Ba4Sb4Te11 (Pnnm) | r2SCAN+rVV10 | formation energy per atom -0.96 eV/atom
thallium(III) sulfide (C2/c) | r2SCAN meta-GGA | formation energy per atom -0.18 eV/atom
Ba7SnTa32O88 (P312) | r2SCAN meta-GGA | formation energy per atom -3.15 eV/atom
ordered Nd2Zr1.5Ti0.5O7 (R-3m) | r2SCAN meta-GGA | formation energy per atom -3.70 eV/atom
TiCoPt (I4mm) | r2SCAN meta-GGA | formation energy per atom -0.59 eV/atom
half-Heusler CuCdSb | r2SCAN meta-GGA | formation energy per atom -0.03 eV/atom
CuCdGaS3 (Cc) | r2SCAN+rVV10 | formation energy per atom -0.71 eV/atom
Fe19Si12O48 (P-1) | r2SCAN+U | formation energy per atom -2.27 eV/atom
ordered CuInSe1.5S0.5 (C2) | r2SCAN+rVV10 | formation energy per atom -0.56 eV/atom
Dy3U2Ru4 (C2/m) | r2SCAN meta-GGA | formation energy per atom -0.46 eV/atom
Lu12Y11NbO26(O2)11 (P1) | r2SCAN meta-GGA | formation energy per atom -3.19 eV/atom
ordered Hg0.5Cd0.5O (I-42d) | r2SCAN meta-GGA | formation energy per atom -0.69 eV/atom
Mg2ZnBN3 (P63/mmc) | r2SCAN meta-GGA | formation energy per atom -0.86 eV/atom
barium manganate(V) (R-3m) | r2SCAN+rVV10 | formation energy per atom -2.62 eV/atom
ilmenite silver antimonate | r2SCAN meta-GGA | formation energy per atom -1.13 eV/atom
ordered Mg0.4Hg0.2Cd0.4Se (I-4m2) | r2SCAN+rVV10 | formation energy per atom -0.91 eV/atom
In3Mo15S19 (P21/m) | r2SCAN meta-GGA | formation energy per atom -0.76 eV/atom
AgGe2As3 (Cc) | r2SCAN+rVV10 | formation energy per atom 0.04 eV/atom
ordered Mg0.75Zn0.25Se (I-42m) | r2SCAN+rVV10 | formation energy per atom -1.28 eV/atom
TeSe6Cl2 (C2/c) | r2SCAN+rVV10 | formation energy per atom -0.17 eV/atom
Nb3GaN (Cmcm) | r2SCANh | formation energy per atom -0.84 eV/atom
HfTaSe4 (C2/m) | r2SCAN+D4 | formation energy per atom -1.20 eV/atom
Nb5Te4 (I4/m) | DFT-LDA | formation energy per atom -0.42 eV/atom
La2Cu5Ga3 (P4mm) | r2SCAN meta-GGA | formation energy per atom -0.37 eV/atom
La2Ga4O9 (Pbam) | r2SCAN+rVV10 | formation energy per atom -2.63 eV/atom
Sm2Cu2Cd (P4/mbm) | r2SCAN+rVV10 | formation energy per atom -0.29 eV/atom
CuSn4S8 (F-43m) | r2SCAN+rVV10 | formation energy per atom -0.49 eV/atom
Ba3Ta2O8 (I41/a) | HSE06 hybrid DFT | formation energy per atom -2.99 eV/atom
Hf16Mo16C32O (R3m), no spin | r2SCAN meta-GGA | formation energy per atom -0.47 eV/atom
As3Se2 (R-3m) | rev-vdW-DF2 | formation energy per atom -0.03 eV/atom
ordered ZrW0.125Mo1.875O8 (Cm) | rev-vdW-DF2 | formation energy per atom -2.48 eV/atom
TaGeAs (P4/nmm) | r2SCAN+rVV10 | formation energy per atom -0.42 eV/atom